Simulation summary

* wurtzite zinc(II) oxide, Ag_Zn: DFT (r2SCAN) nearest-neighbour distance dNN of Ag (neighbour: O), charge 0 2.11 Å, magnitude of the Ag displacement from its lattice site for defect charge 0 0.03 Å, nearest-neighbour distance dNN of Ag (neighbour: O), charge -1 2.26 Å, magnitude of the Ag displacement from its lattice site for defect charge -1 0.16 Å
* reaction Ru(EtCp)(dmpd)* → Ru(CH3C(CH)CHC(CH2)CH3)(EtCp)* + H* on Ru(0001) precovered with 10.1 H per nm², 1.59 nm² cell, dmpd: 2,4-dimethylpentadienyl: RPBE//rev-vdW-DF2 (remark: the search may have missed a lower arrangement of the layer) change in transition-state energy from the clean surface, with both energies relative to the gas 0.52 eV